Calculated properties

A Ga atom (neighbours O at 1.77, 1.78 and 1.82 Å; nearest metal Ga at 3.20 Å; 2.11 Å from the defect) at an O vacancy (charge +2; the missing O was bonded to 2 In and 1 Ga; nearest metals Ga at 2.1 Å, In at 2.4 Å, In at 2.7 Å, Ga at 3.0 Å and Ga at 3.4 Å) in amorphous In-Ga-O with In:Ga = 1:2 was studied in r²SCAN (remark: such values missed their lab check; a learned potential made the glass), where its ⁷¹Ga quadrupole coupling constant (C_Q) equals 61.1 MHz and its asymmetry parameter of the nuclear quadrupole interaction equals 0.09.
A Ga atom (bonded to 4 O at 1.80 to 1.87 Å) (the lower in coupling of 2 such) in amorphous Ga-Zn-O with Ga:Zn = 1:5 (defect-free, melt-quenched sample 1) was studied in LAK on r²SCAN geometries (remark: such values missed their lab check; a learned potential made the glass), where its ⁷¹Ga quadrupole coupling constant (C_Q) equals 11.6 MHz.
A Ga atom (bonded to 4 O; 3.77 Å from the defect) at an O vacancy (charge +2; the missing O was bonded to 1 In and 3 Zn; nearest metals Zn at 2.0 Å, Zn at 2.0 Å, Zn at 2.3 Å, In at 2.4 Å and In at 3.3 Å) in amorphous In-Ga-Zn-O (In:Ga:Zn = 1:1:2) was studied in HSE06 on r²SCAN geometries (remark: such values missed their lab check; a learned potential made the glass; includes a lasting rearrangement of the glass), where its ⁷¹Ga quadrupole coupling constant (C_Q) equals -3.1 MHz.
A Ga atom (bonded to 4 O; 3.74 Å from the defect) at interstitial H (charge -1; as a hydroxyl; nearest metals Zn at 2.4 Å, In at 2.7 Å, In at 2.8 Å, Zn at 2.9 Å and In at 2.9 Å) in low-density a-InGaZnO4 model with ρ = 4.75 g·cm⁻³ was studied in r²SCAN (remark: such values missed their lab check; a learned potential made the glass; metals trap two of the electrons, and in HSE06 such forms are almost never as stable as charge +1; includes a lasting rearrangement of the glass), where its ⁷¹Ga quadrupole coupling constant (C_Q) equals 8.8 MHz and its asymmetry parameter of the nuclear quadrupole interaction equals 0.47.
Within HSE06 on r²SCAN geometries, a Ga atom (neighbours O at 1.82, 1.86 and 1.93 Å; H at 1.55 Å; nearest metal Ga at 3.20 Å; 1.55 Å from the defect) at an O vacancy holding one H (charge -1; as H on metal; the missing O was bonded to 2 Ga and 1 Zn; nearest metals Zn at 1.2 Å, Ga at 1.8 Å, Ga at 2.2 Å, Zn at 3.1 Å and Zn at 3.6 Å) in amorphous In-Ga-Zn-O (In:Ga:Zn = 1:3:2) (remark: such values missed their lab check; a learned potential made the glass; metals trap two of the electrons, and in HSE06 such forms are almost never as stable as charge +1; includes a lasting rearrangement of the glass; the sign means little, as η is near 1) is found to have a ⁷¹Ga quadrupole coupling constant (C_Q) of -29.5 MHz and an asymmetry parameter of the nuclear quadrupole interaction of 0.90.
Within LAK on r²SCAN geometries, a Ga atom (bonded to 5 O; 2.74 Å from the defect) at interstitial H (charge -1; as H on metal; nearest metals Ga at 1.6 Å, In at 1.9 Å, Ga at 2.7 Å, Zn at 3.1 Å and Ga at 3.2 Å) in amorphous In-Ga-Zn-O (In:Ga:Zn = 2:2:1) (remark: such values missed their lab check; a learned potential made the glass; usually not the lowest form at this charge) is found to have a ⁷¹Ga quadrupole coupling constant (C_Q) of -17.1 MHz.
A Ga atom (bonded to 5 O; 3.97 Å from the defect) at an O vacancy holding two H (charge 0; as two H on metals; the missing O was bonded to 2 In and 1 Zn; nearest metals In at 2.0 Å, Zn at 2.3 Å, In at 2.4 Å, Ga at 2.8 Å and Ga at 3.4 Å) in amorphous In-Ga-Zn-O (In:Ga:Zn = 3:2:1) was studied in HSE06 on r²SCAN geometries (remark: such values missed their lab check; a learned potential made the glass), where its ⁷¹Ga quadrupole coupling constant (C_Q) equals 12.4 MHz.
A Ga atom (bonded to 5 O at 1.84 to 2.21 Å) in amorphous In-Ga-Zn-O (In:Ga:Zn = 2:1:1) (defect-free, melt-quenched sample 3) was studied in r²SCAN with semicore states (remark: such values missed their lab check; a learned potential made the glass), where its ⁷¹Ga quadrupole coupling constant (C_Q) equals -20.2 MHz.